First-principles data

formula	space group	case	method	remark	result
OsPb	P213	-	DFT (r2SCAN)	-	lowest optical-branch frequency at the BZ center (negative for an imaginary mode) 46.76 cm-1
W3MoSe7Te	P3m1, No. 156	-	GFN1-xTB (tight binding)	-	lowest optical-branch frequency at the BZ center (negative for an imaginary mode) 15.76 cm-1
CaSrTa2O6	P4/mmm, No. 123	-	MACE-MPA-0 (machine-learned potential)	-	lowest optical-branch frequency at the BZ center (negative for an imaginary mode) -117.1 cm-1
Nb4V2C3N3	P3m1, No. 156	-	PET-OMat-S (machine-learned potential)	-	lowest optical-branch frequency at the BZ center (negative for an imaginary mode) 66.49 cm-1
Cu2GeO4	I-42m, No. 121	-	SevenNet-l3i5 (machine-learned potential)	doubtful: it relaxed to a cell whose proportions differ from the given one's by over 8%	lowest optical-branch frequency at the BZ center (negative for an imaginary mode) 62.04 cm-1
D022 TaAl3	-	+1% uniaxial strain along [110]	PET-OMat-S (machine-learned potential)	-	lowest optical-branch frequency at the BZ center (negative for an imaginary mode) 167.8 cm-1
MoRu2Al	Fm-3m, No. 225	at 6 GPa	PET-OMat-S (machine-learned potential)	-	lowest optical-branch frequency at the BZ center (negative for an imaginary mode) 186.9 cm-1
LaScB6C6	R3m, No. 160	-	MACE-MPA-0 (machine-learned potential)	-	lowest optical-branch frequency at the BZ center (negative for an imaginary mode) -168.6 cm-1
Y4As2Te3	P-6m2	-	DFT-PBEsol	-	lowest optical-branch frequency at the BZ center (negative for an imaginary mode) -36.57 cm-1
SnSe2	-	free-standing 2D crystal, +1.5% biaxial strain in its plane	MACE-MPA-0 (machine-learned potential)	-	lowest optical-branch frequency at the BZ center (negative for an imaginary mode) 111.0 cm-1
InScO3	C2/m, No. 12	-	DFT-PBEsol	-	lowest optical-branch frequency at the BZ center (negative for an imaginary mode) 55.42 cm-1; average ε_∞ 4.620; zero-frequency electronic refractive index (directional average) 2.149
KTaO3	Pm-3m, No. 221	-1% biaxial strain in the (001) plane	DFT (r2SCAN)	-	lowest optical-branch frequency at the BZ center (negative for an imaginary mode) -89.41 cm-1
Mo4AlSe8	F-43m	-	MACE-MPA-0 (machine-learned potential)	-	lowest optical-branch frequency at the BZ center (negative for an imaginary mode) 48.55 cm-1
Al4P2AsSb	Pmm2, No. 25	-	GFN1-xTB (tight binding)	-	lowest optical-branch frequency at the BZ center (negative for an imaginary mode) 35.60 cm-1
AlAs	-	+0.75% uniaxial strain along [111]	GFN1-xTB (tight binding)	-	lowest optical-branch frequency at the BZ center (negative for an imaginary mode) 334.0 cm-1
Li3SI	R3, No. 146	-	DFT-PBE	-	lowest optical-branch frequency at the BZ center (negative for an imaginary mode) 32.64 cm-1; average ε_∞ 4.158; zero-frequency electronic refractive index (directional average) 2.039; birefringence (n_e − n_o) 0.000